DFT results

* CoPt4Ni in P4/mmm, #123: DFT-PBEsol magnetic moment 0.68 μB/atom
* Ba2AuN in R3m, (11-20) surface, 6.0 Å film: DFT-r2SCAN ionization potential 2.45 eV
* Pd5Cd in C2/m, #12: DFT-r2SCAN lattice constant a 4.860 Å, lattice constant b 8.388 Å, lattice constant c 4.862 Å, density 11.48 g/cm³, mean distance to the nearest neighbour 2.781 Å, mean distance from Cd to its 12 nearest neighbours 2.804 Å
* (101)-oriented Sr2PdIn2Sn4 surface in I4/mmm, #139, 11.4 Å film: DFT-HSE06 work function 3.77 eV
* (100)-oriented CoVO4 surface in Cmcm, #63, 8.1 Å film: HISS ionization potential 7.85 eV
* TaAl2 in Pnma, Ti substituting for Ta, 1 in 8: SevenNet-0 (machine-learned potential) substitution energy -0.33 eV
* MgLuScB6 in P-6m2, #187: DFT-HSE06 volume 10.3 Å³/atom
* Zn4STe3 in P1, #1, neutral point defect V_Te (site 2 of 3), 32-atom cell: HISS calculated widest gap near the Fermi level 2.094 eV, calculated gap between filled and empty levels 2.094 eV
* (001)-oriented Nb4SnSe8 surface in F-43m, #216, 10.5 Å film: DFT-HSE06 ionization potential 5.14 eV
* Mg3V2O8 in Cmce, #64, point defect Ge_V, 1 in 4: N12 substitution energy 4.08 eV
* Ta2NbMoS8 in Pmm2, neutral S vacancy (next to 2 Nb and 1 Ta), 24-atom cell, from the pure elements: r2SCAN+D3(BJ) formation energy 2.76 eV
* Ni2AuAgSn4 in C2/m, #12: DFT-r2SCAN density of states within about 0.4 eV of the Fermi level 0.432 states/eV per atom